Simulation summary

- Σ5 (001) twist grain boundary in fcc Cu: RPBE (remark: the same calculation in r2SCAN missed its lab check) grain-boundary energy, γ_GB 0.670 J/m2
- Σ61 (11 1 0)[001] symmetric tilt grain boundary in bcc W: r2SCAN meta-GGA (remark: this method missed its lab check) grain-boundary energy γ_GB 1.795 J/m2, interface excess volume per area 0.16 angstrom
- the asymmetric 78.6° tilt grain boundary about [110], (0 0 1)/(-7 7 2) in bcc Mo: DFT (PBEsol) (remark: not checked against measurements) grain-boundary energy γ_GB 1.82 J/m2
- the Σ57 (445)[1-10] symmetric tilt grain boundary in fcc Rh: RPBE (remark: the same calculation in r2SCAN missed its lab check) grain-boundary energy, γ_GB 1.006 J/m2
- Σ53 (6-41)[11-2] symmetric tilt grain boundary in CsCl-type RhAl: RPBE (remark: not checked against measurements) grain-boundary energy, γ_GB 1.430 J/m2
- the (01-12) twin boundary in corundum Al2O3: r2SCAN meta-GGA (remark: not checked against measurements) grain-boundary energy, γ_GB 0.719 J/m2, grain-boundary free volume per unit area -0.01 angstrom
- the Σ85 (760)[001] symmetric tilt grain boundary in fcc Ir: r2SCAN meta-GGA (remark: this method missed its lab check; a lower structure may exist) grain-boundary energy γ_GB 1.464 J/m2, interface excess volume per area 0.18 angstrom
- (21-32) twin interface in WC-type MoP: r2SCAN meta-GGA (remark: not checked against measurements) grain-boundary energy γ_GB 1.968 J/m2, interface excess volume per area 0.24 angstrom
- the asymmetric 35.4° grain boundary (1 -4 1)/(-11 -4 5) (Σ27) in bcc Nb: r2SCAN meta-GGA (remark: not checked against measurements; may depend on the cell's size) grain-boundary energy γ_GB 1.11 J/m2
- the Σ83 (735)[11-2] symmetric tilt grain boundary in diamond-cubic Ge: r2SCAN meta-GGA (remark: not checked against measurements; may depend on the cell's size) grain-boundary energy, γ_GB 0.789 J/m2, grain-boundary free volume per unit area 0.10 angstrom
- Σ61 (650)[001] symmetric tilt grain boundary in fcc Al: r2SCAN meta-GGA (remark: this method missed its lab check) grain-boundary energy γ_GB 0.42 J/m2, interface excess volume per area 0.24 angstrom
- Σ3 asymmetric tilt grain boundary in face-centred cubic gold that joins an (55-1) plane to an (117) plane about the [1-10] tilt axis: r2SCAN meta-GGA (remark: this method missed its lab check) grain-boundary energy γ_GB 0.226 J/m2, interface excess volume per area 0.20 angstrom
- Σ39 (752)[-111] symmetric tilt grain boundary in CsCl-type NiAl: DFT (PBEsol) (remark: not checked against measurements) grain-boundary energy, γ_GB 1.145 J/m2
- asymmetric Σ3 [1-10] tilt boundary in NaCl-type TiN with (441) of one grain facing (225) of the other: RPBE (remark: not checked against measurements) grain-boundary energy, γ_GB 1.258 J/m2
- [1-100] symmetric tilt grain boundary with boundary plane (11-24) in hcp Re: r2SCAN meta-GGA (remark: this method missed its lab check) grain-boundary energy γ_GB 1.603 J/m2, interface excess volume per area 0.11 angstrom
- (101) twin domain boundary in β-Ga₂O₃: HSE06 hybrid DFT (remark: not checked against measurements) grain-boundary energy, γ_GB 0.270 J/m2
- (201)[010] symmetric tilt GB in C11b-structure WSi₂: r2SCAN meta-GGA (remark: not checked against measurements; a lower structure may exist) grain-boundary energy γ_GB 2.147 J/m2, interface excess volume per area 0.34 angstrom
- (321) twin boundary in rutile TiO2: HSE06 hybrid DFT (remark: not checked against measurements; may depend on the cell's size; a lower structure may exist; the boundary is a wide layer) grain-boundary energy, γ_GB 0.767 J/m2
- the Σ19 (532)[-111] symmetric tilt grain boundary in L12 Al3Sc: RPBE (remark: not checked against measurements) grain-boundary energy, γ_GB 0.933 J/m2
- Σ9 (114)[1-10] symmetric tilt grain boundary in CsCl-type RuAl: r2SCAN meta-GGA (remark: not checked against measurements) grain-boundary energy γ_GB 1.645 J/m2, interface excess volume per area 0.27 angstrom
- the (11-28)[1-100] symmetric tilt grain boundary in hcp Ru: RPBE (remark: the same calculation in r2SCAN missed its lab check) grain-boundary energy, γ_GB 1.935 J/m2
- Σ5 (430)/(100)[001] asymmetric tilt grain boundary in CsCl-type IrAl: RPBE (remark: not checked against measurements) grain-boundary energy, γ_GB 1.296 J/m2
- Σ3 (22-1)/(001)[1-10] asymmetric tilt grain boundary in rock-salt TiC: r2SCAN meta-GGA (remark: not checked against measurements) grain-boundary energy γ_GB 2.373 J/m2, interface excess volume per area 0.29 angstrom
- (31-42) twin interface in Zr (hcp): RPBE (remark: the same calculation in r2SCAN missed its lab check; may depend on the cell's size; the boundary is a wide layer) grain-boundary energy, γ_GB 0.617 J/m2